Computed values

orthorhombic Sn$_{2}$GeSi (Pmm2, orthorhombic), (001) biaxial strain, ε = +0.75% by DFT (PBEsol) -> D(E) averaged from about 0.2 eV below to about 0.2 eV above E$_{F}$ 0.065 states/eV per atom, strain energy per atom 0.760 meV/atom, ⟨σ$_{∥}$⟩ (tension positive) 0.670 GPa
trigonal ReWS$_{3}$Se (P3m1, trigonal) by PBE+D3(BJ) -> formation energy per atom -0.57 eV atom⁻¹